PBEsol ΔSCF on r2SCAN+rVV10 geometries run on ZnO(0001) (wurtzite, hydroxylated, 5.6 bridging OH/nm²), O atom (bonded to C, and to Zn of the surface; O-C 1.30 Å, O-surface Zn 2.07 Å) of intact adsorbed Mo(CO)6, adsorption density 0.92 nm⁻² (remark: its lab check passed, but had no case like this; the slab has an unscreened polarization field; the slab's own field lowers the top's lines by roughly 0.2 eV against the substrate's; a bond of the surface opens) finished: BE(O 1s) relative to E_vac of the surface prior to adsorption (single-line experimental calibration) = 534.14 eV, EB(O 1s) − EB(substrate O 1s) = 0.61 eV
r2SCAN ΔSCF on r2SCAN+rVV10 geometries run on clean AlN(101̄0) slab, O atom (in C6O5W; bonded to C, and to Al of the surface; O-C 1.21 Å, O-surface Al 1.94 Å) of reacted W(CO)6 (split into C6O5W (on Al and N) and O (on Al)), adsorption density 1.08 nm⁻² (remark: its lab check passed, but had no case like this; other products may be lower) finished: BE(O 1s) relative to E_vac of the surface prior to adsorption (single-line experimental calibration) = 537.97 eV
r2SCAN ΔSCF on r2SCAN+rVV10 geometries run on hydroxylated monoclinic HfO₂(1̄11) surface (2.3 terminal OH/nm², 2.3 bridging OH/nm²), surface O atom (bonded to 2 Hf, and to S of the adsorbate; 0.9 Å below the adsorbate-free surface's top heavy atom) beside adsorbed atomic S, adsorption density 0.76 nm⁻² (remark: its lab check passed, but had no case like this; a bond of the surface opens) finished: BE(O 1s) relative to E_vac of the surface prior to adsorption (single-line experimental calibration) = 536.74 eV, EB(O 1s) − EB(substrate O 1s) = 1.54 eV, ΔBE_initial(O 1s) vs. substrate peak = 1.38 eV, O 1s core-level shift from the substrate line (final-state part only) = 0.16 eV
r2SCAN ΔSCF on r2SCAN+rVV10 geometries run on amorphous Ta2O5 with 4.7 OH per nm², surface O atom (bonded to H and Ta, and to Hf of the adsorbate; level with the adsorbate-free surface's top heavy atom) beside reacted Hf(NMe2)4 (turned into C8H26HfN4 (with H2 from the slab, on O)), coverage 0.79 per nm² (remark: its lab check passed, but had no case like this; one small patch, and a learned potential made the glass; the surface is metastable, as it has a lower form; other products may be lower) finished: BE(O 1s) relative to E_vac of the surface prior to adsorption (single-line experimental calibration) = 536.96 eV, EB(O 1s) − EB(substrate O 1s) = 1.73 eV, ΔBE_initial(O 1s) vs. substrate peak = 0.60 eV, O 1s core-level shift from the substrate line (final-state part only) = 1.13 eV
PBEsol ΔSCF on r2SCAN+rVV10 geometries run on clean β-Ga₂O₃(010) slab, surface O atom (bonded to 2 Ga, and to Si of the adsorbate; level with the adsorbate-free surface's top heavy atom) beside reacted SiH4 (split into SiH3 (on O) and H (on Ga)), adsorption density 0.73 nm⁻² (remark: its lab check passed, but had no case like this; the surface is metastable, as it has a lower form; other products may be lower) finished: BE(O 1s) relative to E_vac of the surface prior to adsorption (single-line experimental calibration) = 537.42 eV, EB(O 1s) − EB(substrate O 1s) = 1.00 eV
PBEsol ΔSCF on r2SCAN+rVV10 geometries run on clean rutile TiO₂(110), surface O atom (bonded to H and 2 Ti; level with the adsorbate-free surface's top heavy atom) beside the adsorbed product of the step H2 → H* + H* (H2 dissociates at a bond to H), adsorption density 0.87 nm⁻² (remark: the product may have lower forms) finished: BE(O 1s) relative to E_vac of the surface prior to adsorption (single-line experimental calibration) = 537.16 eV, EB(O 1s) − EB(substrate O 1s) = 1.04 eV
r2SCAN ΔSCF on r2SCAN+rVV10 geometries run on bare cubic TaN(100), distorted, O atom (bonded to C, and to Ta of the surface) of intact adsorbed acetone, coverage 0.65 per nm² (remark: its lab check passed, but had no case like this; the thin slab distorts; the surface is metastable, as it has a lower form; the slab is probably too thin, so it may be 0.4 eV off) finished: O 1s core-level binding energy relative to EF (calibrated against one experimental peak) = 530.66 eV
r2SCAN ΔSCF on r2SCAN+rVV10 geometries run on hydroxylated monoclinic ZrO2(-111), with 4.5 bridging OH per nm², surface O atom (bonded to H and Zr, and to W of the adsorbate; 0.5 Å above the adsorbate-free surface's top heavy atom) beside intact adsorbed WF6, coverage 0.75 per nm² (remark: its lab check passed, but had no case like this; a bond of the surface opens) finished: BE(O 1s) relative to E_vac of the surface prior to adsorption (single-line experimental calibration) = 537.05 eV, EB(O 1s) − EB(substrate O 1s) = 2.39 eV, ΔBE_initial(O 1s) vs. substrate peak = 1.44 eV, O 1s core-level shift from the substrate line (final-state part only) = 0.95 eV
LAK ΔSCF on r2SCAN geometries run on W(001)/orthorhombic Hf₀.₅Zr₀.₅O₂/W(001) stack with 6.0 extra O atoms per nm², O atom (bonded to 2 W at 2.19 to 2.20 Å and 2 Hf at 2.23 to 2.25 Å; 2.6 Å from the defect's centre; 1.6 Å into the orthorhombic Hf0.5Zr0.5O2 from the electrode's outer plane that the polarization points away from) at an O vacancy (1.4 Å outside the electrode's outer plane that the polarization points away from) in a stack (remark: atoms' shifts narrowly missed their lab check; one small model of the interface; the stack has a lower, rebuilt form; atoms move off their sites; the defect has rebonded away from its first site; the oxide's binding energies are probably too high) finished: O 1s BE (vs. EF, calibrated to one measured line) = 530.30 eV
HSE06 ΔSCF on r2SCAN+rVV10 geometries run on Ge(100)-p(2×2) (clean, buckled dimers), O atom (in MoO2; bonded to Mo, and to Ge of the surface) of the adsorbed product of the step MoO2Cl* → MoO2* + Cl* (earlier: MoO2Cl2 dissociates at its bond to Cl), adsorption density 0.78 nm⁻² (remark: its lab check passed, but had no case like this; the product may have lower forms) finished: BE(O 1s) relative to E_vac of the surface prior to adsorption (single-line experimental calibration) = 534.62 eV
HSE06 ΔSCF on r2SCAN+rVV10 geometries run on bare (0001) surface of α-Al₂O₃, surface O atom (bonded to 3 Al, and to Sn of the adsorbate; 0.1 Å below the adsorbate-free surface's top heavy atom; one of 2 alike) beside intact adsorbed SnCl4, adsorption density 0.73 nm⁻² (remark: its lab check passed, but had no case like this; partly dissociated, with a bond stretched by over 18%; at best metastable, as a reacted form is lower) finished: BE(O 1s) relative to E_vac of the surface prior to adsorption (single-line experimental calibration) = 536.07 eV, EB(O 1s) − EB(substrate O 1s) = 0.84 eV
r2SCAN ΔSCF on r2SCAN+rVV10 geometries run on bare In0.5Ga0.5As(110), O atom (bonded to O, and to As of the surface) of intact adsorbed O2, coverage 0.69 per nm² (remark: its lab check passed, but had no case like this; the alloy is an ordered stand-in; a bond of the surface opens; less sure, as electrons probably drifted into a level that the hole pulls down) finished: BE(O 1s) relative to E_vac of the surface prior to adsorption (single-line experimental calibration) = 536.51 eV
r2SCAN ΔSCF on r2SCAN+rVV10 geometries run on hydroxylated (111) surface of MgO with a bridging OH coverage of 13.1 nm⁻², surface O atom (bonded to H and Mg, and to Si of the adsorbate; donating an H bond to O; 0.7 Å above the adsorbate-free surface's top heavy atom) beside intact adsorbed SiH2Cl2, adsorption density 1.09 nm⁻² (remark: its lab check passed, but had no case like this; at best metastable, as a reacted form is lower; a bond of the surface opens) finished: BE(O 1s) relative to E_vac of the surface prior to adsorption (single-line experimental calibration) = 535.46 eV, EB(O 1s) − EB(substrate O 1s) = 3.23 eV, ΔBE_initial(O 1s) vs. substrate peak = 2.85 eV, O 1s core-level shift from the substrate line (final-state part only) = 0.38 eV
r2SCAN ΔSCF on r2SCAN+rVV10 geometries run on α-cristobalite SiO₂(101) slab with single (Q3) silanols at a coverage of 4.9 nm⁻², surface O atom (bonded to H and Si, and to Y of the adsorbate; donating an H bond to O; level with the adsorbate-free surface's top heavy atom) beside the adsorbed product of the step O-Y(MeCp)2* + O3 → O-Y(MeCp)(MeCpO3)* (earlier: Y(MeCp)3 binds at O-H and loses MeCp as MeCpH), adsorption density 0.61 nm⁻² (remark: its lab check passed, but had no case like this; the product may have lower forms) finished: BE(O 1s) relative to E_vac of the surface prior to adsorption (single-line experimental calibration) = 539.09 eV, EB(O 1s) − EB(substrate O 1s) = 1.12 eV, ΔBE_initial(O 1s) vs. substrate peak = 1.05 eV, O 1s core-level shift from the substrate line (final-state part only) = 0.07 eV
r2SCAN ΔSCF on r2SCAN+rVV10 geometries run on bare Cu2O(111), surface O atom (bonded to 3 Cu, and to Hf of the adsorbate; 0.1 Å above the adsorbate-free surface's top heavy atom) beside reacted Hf(MeCp)2Me(OMe) (split into C13H17HfO (on O) and CH3 (on Cu)), coverage 0.81 per nm² (remark: its lab check passed, but had no case like this; another termination may be more stable; the surface is metastable, as it has a lower form; includes a rearrangement of the slab; other products may be lower) finished: BE(O 1s) relative to E_vac of the surface prior to adsorption (single-line experimental calibration) = 536.10 eV, EB(O 1s) − EB(substrate O 1s) = 0.36 eV, ΔBE_initial(O 1s) vs. substrate peak = 0.11 eV, O 1s core-level shift from the substrate line (final-state part only) = 0.25 eV
LAK ΔSCF on r2SCAN geometries run on TiN(001)/m-ZrO₂(010)/TiN(001) stack with 5.5 extra O atoms per nm², O atom (bonded to 1 Al at 1.71 Å and 2 Zr at 1.99 to 2.74 Å; bonded to the added Al; 2.1 Å into the monoclinic ZrO2(010) from the electrode's outer plane) at Al on Ti's site (1.0 Å outside the electrode's outer plane) in a stack (remark: atoms' shifts narrowly missed their lab check; one small model of the interface; atoms move off their sites; the oxide's binding energies are probably too high) finished: O 1s BE (vs. EF, calibrated to one measured line) = 530.41 eV